DFT results

Compound, Symmetry, System, Theory, Result
Y5Co2Ir, I4/mcm, recoil-free γ-ray resonance absorption by iridium-193, r²SCAN, Ir quadrupole splitting -3.00 mm/s; electric field gradient Vzz at Ir -19.2 ×10²¹ V/m²; ηQ(Ir) 0.28
Y4IrAg, F-43m, recoil-free γ-ray resonance absorption by iridium-193, r²SCAN, Ir quadrupole splitting 3.88 mm/s; electric field gradient Vzz at Ir 25.2 ×10²¹ V/m²; ηQ(Ir) 0.00
Mn4NiAuN2, P-6m2, recoil-free γ-ray resonance absorption by gold-197, r²SCAN, Au quadrupole splitting 0.62 mm/s; electric field gradient Vzz at Au 5.29 ×10²¹ V/m²; ηQ(Au) 0.79
RhIrPt6, C2/m, 193Ir Mössbauer spectrum, r²SCAN, Ir quadrupole splitting -0.15 mm/s; electric field gradient Vzz at Ir -0.93 ×10²¹ V/m²; ηQ(Ir) 0.28
MnNiPdAu, I-4m2, recoil-free γ-ray resonance absorption by gold-197, r²SCAN, Au quadrupole splitting 0.56 mm/s; electric field gradient Vzz at Au 5.24 ×10²¹ V/m²; ηQ(Au) 0.00
Fe2IrPt8, C2/m, 193Ir Mössbauer spectrum, r²SCAN, Ir quadrupole splitting -0.34 mm/s; electric field gradient Vzz at Ir -2.17 ×10²¹ V/m²; ηQ(Ir) 0.15
Sr2Cu3AuAs4, P-4m2, recoil-free γ-ray resonance absorption by gold-197, r²SCAN, Au quadrupole splitting -0.07 mm/s; electric field gradient Vzz at Au -0.67 ×10²¹ V/m²; ηQ(Au) 0.00
MgAu2Zn2Ga2, C2/m, recoil-free γ-ray resonance absorption by gold-197, r²SCAN, Au quadrupole splitting 1.02 mm/s; electric field gradient Vzz at Au 9.60 ×10²¹ V/m²; ηQ(Au) 0.01
Tl5AuCl4, I4/m, recoil-free γ-ray resonance absorption by gold-197, r²SCAN+rVV10, Au quadrupole splitting -0.22 mm/s; electric field gradient Vzz at Au -2.09 ×10²¹ V/m²; ηQ(Au) 0.00
Hf2IrSi2, Immm, 193Ir Mössbauer spectrum, r²SCAN, Ir quadrupole splitting 1.70 mm/s; electric field gradient Vzz at Ir 11.0 ×10²¹ V/m²; ηQ(Ir) 0.11
AuGeSb, C2, recoil-free γ-ray resonance absorption by gold-197, r²SCAN+rVV10, Au quadrupole splitting 4.18 mm/s; electric field gradient Vzz at Au 39.4 ×10²¹ V/m²; ηQ(Au) 0.08
V4AuGaC2, P-6m2, 197Au Mössbauer spectrum, r²SCAN, Au quadrupole splitting -2.08 mm/s; electric field gradient Vzz at Au -19.6 ×10²¹ V/m²; ηQ(Au) 0.00
YIrP, P213, recoil-free γ-ray resonance absorption by iridium-193, r²SCAN, Ir quadrupole splitting 3.90 mm/s; electric field gradient Vzz at Ir 25.3 ×10²¹ V/m²; ηQ(Ir) 0.00
LaNi3AuGa, P2/m, recoil-free γ-ray resonance absorption by gold-197, r²SCAN, Au quadrupole splitting -2.84 mm/s; electric field gradient Vzz at Au -24.4 ×10²¹ V/m²; ηQ(Au) 0.78
SrCaIr2Si2, P4mm, recoil-free γ-ray resonance absorption by iridium-193, r²SCAN, Ir quadrupole splitting 1.02 mm/s; electric field gradient Vzz at Ir 6.50 ×10²¹ V/m²; ηQ(Ir) 0.36
La5Ir2Sn2, Cmce, recoil-free γ-ray resonance absorption by iridium-193, r²SCAN, Ir quadrupole splitting -5.61 mm/s; electric field gradient Vzz at Ir -35.2 ×10²¹ V/m²; ηQ(Ir) 0.44
AuInSe2, C2, recoil-free γ-ray resonance absorption by gold-197, r²SCAN+rVV10, Au quadrupole splitting -4.67 mm/s; electric field gradient Vzz at Au -43.9 ×10²¹ V/m²; ηQ(Au) 0.12
Ba3Au2In4, C2/m, 197Au Mössbauer spectrum, r²SCAN, Au quadrupole splitting 4.11 mm/s; electric field gradient Vzz at Au 38.6 ×10²¹ V/m²; ηQ(Au) 0.13
MgRuIrO6, P-31c, recoil-free γ-ray resonance absorption by iridium-193, r²SCAN, Ir quadrupole splitting 2.95 mm/s; electric field gradient Vzz at Ir 19.1 ×10²¹ V/m²; ηQ(Ir) 0.00
Fe2IrI8, Cm, 193Ir Mössbauer spectrum, r²SCAN+rVV10, Ir quadrupole splitting -0.48 mm/s; electric field gradient Vzz at Ir -3.12 ×10²¹ V/m²; ηQ(Ir) 0.03
Ca5Au2Zn, I4/mcm, recoil-free γ-ray resonance absorption by gold-197, r²SCAN, Au quadrupole splitting -1.12 mm/s; electric field gradient Vzz at Au -10.4 ×10²¹ V/m²; ηQ(Au) 0.20
CaPdAuGa2, P4/nmm, recoil-free γ-ray resonance absorption by gold-197, r²SCAN, Au quadrupole splitting -0.77 mm/s; electric field gradient Vzz at Au -7.30 ×10²¹ V/m²; ηQ(Au) 0.00
Na2MgIrO4, P2/m, recoil-free γ-ray resonance absorption by iridium-193, r²SCAN, Ir quadrupole splitting 2.43 mm/s; electric field gradient Vzz at Ir 14.3 ×10²¹ V/m²; ηQ(Ir) 0.81
Zr5Co2Au, I4/mcm, recoil-free γ-ray resonance absorption by gold-197, r²SCAN, Au quadrupole splitting 0.45 mm/s; electric field gradient Vzz at Au 4.20 ×10²¹ V/m²; ηQ(Au) 0.00